| Crystal | Space group | Case | Theory | Remark | Result |
|---|---|---|---|---|---|
| CaSnF6 | P312 | - | PBEsol+D3(BJ) | - | average volume per atom 14.8 Å^3/atom |
| A15 V3Al | - | - | DFT-LDA | - | electronic DOS in a window of about ±0.2 eV centered on the Fermi energy 1.824 states/eV per atom; spin polarization near the Fermi level 1.41 %; largest atomic spin magnetic moment 0.233 Bohr magnetons |
| CaTiZnGa | F-43m | - | DFT-LDA | doubtful | average volume per atom 17.8 Å^3/atom |
| CsKBe2Br6 | Cm | -0.75% biaxial strain in the (100) plane | SevenNet-l3i5 (machine-learned potential) | - | average volume per atom 34.8 Å^3/atom |